Q: What does HSE06 on r2SCAN+rVV10 geometries give for (Li, P) co-doped layered hexagonal AlN with 12.5% Li and 12.5% P on the cation sites, layers held flat (zero stress, one Al36Li6P6N48 special quasirandom structure (SQS)) (remark: not checked against measurements)?
A: The energy difference from the wurtzite phase, E − E_wurtzite is 163.1 meV per formula unit.

Q: What does TASK give for an As vacancy near the interface of pseudomorphic In0.5Ga0.5As on InP(001) (3.7 Å into the In0.5Ga0.5As from interface 1, at a site bonded to 2 Ga + 2 In) (remark: one site in one model; a metastable level in HSE06; the same calculation in HSE06 missed its lab check)?
A: The energy of the +1/0 transition level relative to the valence-band edge of In0.5Ga0.5As is 0.69 eV.

Q: What does rev-vdW-DF2//r2SCAN+rVV10 give for the reaction Te (adatom) + P (top layer) → Te (top layer) + P (adatom) (incorporation of an adatom) on clean InP(110) surface (periodic surface cell, 1.47 nm²) (remark: not checked against measurements)?
A: The E_inc (negative = favorable) is 0.12 eV.

Task: estimate the r²SCAN result for orthorhombic antipolar ZrO2 (space group No. 61, Pbca) containing magnesium on 6.25% of its cation sites and charge-balancing oxygen vacancies on 3.12% of its O sites (εxx = εyy = +2% referred to the polar phase's (001) plane, this phase's own lowest-energy orientation, one SQS realization, Zr30Mg2O62) (remark: not checked against measurements).
Answer: shortest cell edge in the pseudocubic setting 4.974 Å, bpc (apc ≤ bpc ≤ cpc) 5.179 Å and longest edge of the pseudocubic cell 5.362 Å